DFT results

* In₄Se₃S (C2/m), freestanding sheet, 1-layer slab: revPBE+D3 (remark: doubtful) conduction band minimum below the vacuum level 4.08 eV
* LiO₄Br, freestanding sheet: PBEsol conduction band minimum below the vacuum level 4.94 eV
* Tl₂O (thallium(I) oxide), neutral O vacancy in a sheet, 36 atoms per supercell: r2SCAN conduction band minimum below the vacuum level 3.75 eV
* 1T-PtSe2 (P-3m1), sheet, 1 layer: PBE conduction band minimum below the vacuum level 4.16 eV
* IrSi (iridium monosilicide) (P2₁3), (001) face, d_slab = 4.7 Å: HSE06 (remark: doubtful: the step to a band edge, which was taken from another method's bands, may not hold here) conduction band minimum below the vacuum level 4.67 eV
* Sb₄Se₃Te₃ (C2/m), (010) face, d_slab = 8.3 Å: PBEsol conduction band minimum below the vacuum level 4.09 eV
* InGaAlN₃ (P2₁), (001) face, d_slab = 14.6 Å: PBE conduction band minimum below the vacuum level 4.29 eV
* Al₂PAs (P3m1), (112̄0) face, d_slab = 3.9 Å: r2SCAN conduction band minimum below the vacuum level 3.65 eV
* SiO₂ (silica) (Pna2₁), (010) face, d_slab = 7.1 Å: HSE06@PBE conduction band minimum below the vacuum level 3.86 eV; vs experimental value: SiO2 (phase not stated): electron affinity = 0.9 eV
* wurtzite ZnSe (P63mc), (10-10) surface, 3.4 Å film: HSE06@PBE conduction band minimum below the vacuum level 3.09 eV; vs experimental value: ZnSe (cubic, F-43m): electron affinity = 4.09 eV
* θ-alumina (C2/m), (001) face, d_slab = 5.5 Å: PBE conduction band minimum below the vacuum level 3.53 eV; vs experimental value: Al2O3 (phase not stated): electron affinity = 1.92 eV
* Na2Be2O3 (P21/c), (001) surface, 7.4 Å film: HSE06@PBE conduction band minimum below the vacuum level 1.44 eV
* Ga₃SbAs₂ (P3m1), (112̄0) face, d_slab = 4.2 Å: PBE conduction band minimum below the vacuum level 3.82 eV
* wurtzite GaSb (P63mc), (10-10) surface, 14.9 Å film: HSE06@PBE conduction band minimum below the vacuum level 3.77 eV; vs experimental value: GaSb (F-43m): electron affinity = 4.03 eV
* CuNbO₃ (R3̄c), (112̄0) face, d_slab = 10.3 Å: PBEsol conduction band minimum below the vacuum level 4.72 eV
* α-rubidium tetrafluoroaluminate (P4/mbm), (100) face, d_slab = 7.8 Å: PBE conduction band minimum below the vacuum level 1.55 eV
* Sn2GeSeTe2 (P3m1), (11-20) surface, 8.7 Å film: PBEsol conduction band minimum below the vacuum level 3.98 eV
* AlAs (aluminum arsenide), (110) slab, thickness ≈ 8 Å, Sb substituted for the outermost As: PBEsol conduction band minimum below the vacuum level 4.32 eV
* CaSb₂ (calcium diantimonide) (Cmcm), (100) face, d_slab = 4.6 Å: r2SCAN conduction band minimum below the vacuum level 3.74 eV
* zircon (ZrSiO₄), (110) face, d_slab = 7.0 Å: PBEsol conduction band minimum below the vacuum level 3.58 eV
* Mg₂Zn₂S₃Se (P3m1), (112̄0) face, d_slab = 3.9 Å: optB88-vdW conduction band minimum below the vacuum level 3.01 eV
* B₂NP (R3m), (112̄0) face, d_slab = 8.7 Å: PBE conduction band minimum below the vacuum level 4.60 eV
* WMoS2Se2 (Pm), sheet, 1 layer: vdW-DF (remark: doubtful) conduction band minimum below the vacuum level 4.30 eV
* baddeleyite-type hafnium oxide, (010) face, d_slab = 5.2 Å: LDA conduction band minimum below the vacuum level 1.73 eV; vs experimental value: HfO2 (phase not stated): electron affinity = 2.5 eV
* MgCdSSe (P3m1), (112̄0) face, d_slab = 8.3 Å: PBE0@PBE conduction band minimum below the vacuum level 3.30 eV
* InCl, (001) film, about 9 Å thick, with Au for the outermost In: r2SCAN conduction band minimum below the vacuum level 3.56 eV
* RbK5Cl6 (C2/m), (010) surface, 20.0 Å film: HSE06@PBE conduction band minimum below the vacuum level 1.19 eV
* GeSiO₄ (Cmmm), (010) face, d_slab = 12.3 Å: optB88-vdW conduction band minimum below the vacuum level 5.79 eV
* Pb₃Se₂Te (P2₁/m), (010) face, d_slab = 6.6 Å: HSE06 conduction band minimum below the vacuum level 3.92 eV
* beta-mercury sulfide, (110) face, d_slab = 22.9 Å: HSE06 conduction band minimum below the vacuum level 5.22 eV
* Ga₂SeS, freestanding sheet: LDA (remark: doubtful) conduction band minimum below the vacuum level 4.31 eV
* BiSbTe3 (P2/m), sheet, 1 layer: LDA conduction band minimum below the vacuum level 4.33 eV